| Crystal | Symmetry | Method | net magnetization [μ_B/atom] |
|---|---|---|---|
| Sc4InBiO | Cmcm | r2SCAN meta-GGA | 0.24 |
| LiGdP4O12 | C2/c | r2SCAN meta-GGA | 0.39 |
| BaCu₄TiO₁₇P₄ | P42₁2 | r2SCAN meta-GGA | 0.00 |
| Bi₂In₆Co | P-62m | r2SCAN+rVV10 | 0.00 |
| AgCo₂La₄ | Cmcm | r2SCAN meta-GGA | 0.00 |
| TlCuSO₅H | P2₁/m | r2SCAN+U+rVV10 | 0.11 |
| Mn₅CuBr₁₂ | C2/m | r2SCAN+U+rVV10 | 0.00 |
| Mn₃Zn₂O₈ | Pmn2₁ | r2SCAN+U | 0.69 |
| PdBa₅N | C2/c | r2SCAN meta-GGA | 0.04 |
| Ga₂SrBa₂ | P-3m1 | r2SCAN meta-GGA | 0.00 |
| V₃O₅F | Pc | r2SCAN+U | 0.44 |
| Rb3PaNp2S6 | C2/m | r2SCAN+rVV10 | 0.00 |
| ZnRh₃V₂ | P4/mmm | r2SCAN meta-GGA | 0.00 |
| CdAgBr₄ | P2/m | r2SCAN+rVV10 | 0.00 |
| NiUS3 | Pnma | r2SCAN meta-GGA | 0.40 |
| Co₁₇Y₂H₃ | R-3m | r2SCAN meta-GGA | 1.25 |
| HfCo2Ni | P4/mmm | r2SCAN meta-GGA | 0.46 |
| La₁₂Si₅Bi | Immm | r2SCAN meta-GGA | 0.19 |
| TiMnTlS₃ | Cmcm | r2SCAN meta-GGA | 0.00 |
| CePdAl | P-62m | r2SCAN meta-GGA | 0.35 |
| Nb2CoPt9 | P4/mmm | r2SCAN meta-GGA | 0.03 |
| Au₂AgBa₈ | C2/m | r2SCAN meta-GGA | 0.03 |
| Ba6AuZn2N | P21/c | r2SCAN meta-GGA | 0.00 |
| Nb2Mn4Si5 | Ibam | r2SCAN meta-GGA | 0.00 |
| rubidium tetrafluoroferrate(III) (RbFeF₄) | P4/mbm | r2SCAN+U | 0.00 |
| PuCe₂N₃ | Immm | r2SCAN meta-GGA | 0.00 |
| Ga₂Co₄Y₂Ca | C2/m | r2SCAN meta-GGA | 0.58 |
| TcMnO₄Br | C2/m | r2SCAN+U | 0.00 |
| Be₂CeLiH₈ | P-3 | r2SCAN meta-GGA | 0.08 |
| RuY₆Te₅ | C2/m | r2SCAN+rVV10 | 0.00 |
| FeGeF₄ | Pmn2₁ | r2SCAN+U | 0.00 |
| TcH₆F₁₂ | R-3 | r2SCAN+rVV10 | 0.05 |